{"compound": "Ge(110):H with one H on every top-layer Ge atom, after uptake of 4.4 HCl per nm²", "system": "removal of one surface atom as GeCl2(g), 1.36 nm² surface cell", "method": "rev-vdW-DF2//r²SCAN+rVV10", "remark": "not checked against measurements; a rebuilt layer, which a real surface needn't reach; an upper bound", "ΔE_removal at the most favorable site found, with any ligands drawn from the surface [eV]": 0.75}